DFT results

According to transition-state theory on rev-vdW-DF2//r2SCAN+rVV10, the reaction O-H* + GaMe3 → O-GaMe2* + CH4 (GaMe3 = trimethylgallium) on amorphous Al2O3 with 7.2 OH per nm² (1.11 nm² cell, gas at 10 Pa) (remark: this method missed its lab check on sticking probabilities; includes a surface proton's move; one patch of a glass that a learned potential made; the slab has a lower form) has an Arrhenius Ea of the reaction from the adsorbed state at 250 °C of 0.28 eV and a log10 of the forward rate constant from the adsorbed state (s⁻¹) at 250 °C of 10.2.